Simulation summary

Compound	Space group	Method	ε″ (interband, 3 eV)	ε″ (interband, 5 eV)
Ca2NiRhSn2	Pmc2_1, orthorhombic	r²SCAN	8.3	6.1